Simulation summary

formula, symmetry, system, functional, remark, result
Zn2MgO3(11-20) surface, "P-3m1, No. 164", 6.0 Å thick layer, OFR2, -, electron affinity 4.20 eV
ZnPd2Ta(110) surface, "P4/mmm, No. 123", 4.0 Å thick layer, PBEsol, -, surface formation energy 2.15 J m⁻²
Mn5FeCo6, Cmmm, -, r2SCAN, -, average DOS within approximately ±0.4 eV of the Fermi level 0.733 states/eV per atom; spin polarization near the Fermi level 60.09 %; largest atomic spin magnetic moment 3.125 μ_B
InCuAgMg(110) surface, "F-43m, No. 216", 6.9 Å thick layer, TM, doubtful: it includes the strain energy of another functional's geometry, surface formation energy 1.10 J m⁻²
WPt4Cu3, I4/mmm, "(100) surface, 9.7 Å film", LDA, doubtful: it includes the strain energy of another functional's geometry, surface formation energy 2.83 J m⁻²
CdI2-type VBr2, "P-3m1, No. 164", "atomically thin sheet, number of layers: 2", rVV10, not the ground state, ionisation energy 4.74 eV
Ni3Co3W2, "R32, No. 155", -, MACE-MPA-0 (machine-learned potential), -, polycrystalline shear modulus in the Voigt-Reuss-Hill approximation 78.31 GPa; E_Hill 214.4 GPa; stiffness matrix element C11 381.6 GPa; stiffness matrix element C12 243.6 GPa; stiffness matrix element C13 214.5 GPa; stiffness matrix element C33 353.1 GPa
AlNiP, -, "(110) thin film, with a thickness of about 12 Å, orientation given in the ordered crystal's own axes", HSE06, -, computed E_gap 0.00 eV
Ni3Co2, "I4/mmm, No. 139", -, PBEsol, without LO-TO splitting, highest-frequency Γ mode without LO–TO splitting 294 cm^-1
Ru2YCP, "C2/c, No. 15", "La on the Y site, 1 out of 6", HSE06, -, substitution energy E_sub 0.49 eV
BeCd4Te5, Imm2, "(100) surface, 6.7 Å film", HSE06, -, ionisation energy 5.79 eV
Ga2Rh2ZrHfMg2, "P-4m2, No. 115", -, r2SCAN, -, real refractive index (193 nm) 1.281; 193 nm extinction coefficient 2.207
Sn4AuCo, "P4/mmm, No. 123", -, PBEsol, -, stiffness matrix element C33 127.4 GPa; stiffness matrix element C44 18.84 GPa; Poisson's ratio (Voigt–Reuss–Hill average) 0.373; polycrystalline longitudinal elastic wave velocity vl 3.628 km/s; vt (polycrystal) 1.635 km/s; elastic Debye temperature θD 196.4 K
Ga5InP3As3, "Pmm2, No. 25", "neutral As-on-Ga antisite defect (next to 4 As), 24-atom simulation cell, with respect to the elemental phases", PBEsol+D3(BJ), doubtful: it includes the strain energy of another functional's geometry, formation energy E_f 1.99 eV
TiK3Cl6, "R-3, No. 148", -, PET-OMat-S (machine-learned potential), -, stiffness matrix element C44 6.79 GPa; Poisson's ratio (Voigt–Reuss–Hill average) 0.316; polycrystalline longitudinal elastic wave velocity vl 3.454 km/s; vt (polycrystal) 1.791 km/s; elastic Debye temperature θD 190.6 K
In5P2As3, "Cm, No. 8", -, r2SCAN, -, cell length a 14.13 Å; unit cell dimension b 4.263 Å; c 10.44 Å